Simulation summary

Zr2SnO5 (#65) was studied in HSE06, where its calculated electronic band gap equals 1.66 eV.
Cs2Bi2O5 (P1) was studied in HSE06, where its calculated electronic band gap equals 3.38 eV.
ordered BeTe0.6Se0.4 (#5) was studied in r2SCAN+rVV10, where its calculated electronic band gap equals 2.46 eV.
Gd3In5O12 (Ia-3d) was studied in HSE06, where its calculated electronic band gap equals 3.40 eV.
Within HSE06, LiYSiO4 (#14) is found to have a calculated electronic band gap of 6.97 eV.
MgZr4N5 (#87) was studied in r2SCAN, where its calculated electronic band gap equals 0.00 eV.
Measurements on Ga0.5In0.5As (alloy, F-43m) find a band gap of 0.72 eV (polycrystal, 300 K, direct, n = 5e16 to 2.5e18 cm-3, photoconductivity). Within HSE06, CuAu-I ordered InGaAs2 (P-4m2) is found to have a calculated electronic band gap of 0.71 eV.
ZrMoN (P4/nmm) was studied in PBEsol, where its calculated electronic band gap equals 0.00 eV.
Within HSE06, CdAlSbSe (#160) is found to have a calculated electronic band gap of 1.27 eV.
Within DD-RSH-CAM with spin-orbit coupling, Zn3BeS4 (#160) is found to have a calculated electronic band gap of 4.51 eV.
Within r2SCAN, Na3AlP2 (Ibam) is found to have a calculated electronic band gap of 1.87 eV.
Cu2SiSe3 (#9) was studied in r2SCAN, where its calculated electronic band gap equals 0.69 eV.
Within DD-r2SCANH with spin-orbit coupling, Rb2Zn2O3 (#12) is found to have a calculated electronic band gap of 4.41 eV.
Within HSE06, Y3MoO6 (R-3) is found to have a calculated electronic band gap of 3.20 eV.
ordered HgGe0.5Si0.5P2 (#82) was studied in r2SCANh, where its calculated electronic band gap equals 1.52 eV.
double perovskite Ca2FeIrO6 was studied in r2SCAN, where its calculated electronic band gap equals 0.13 eV.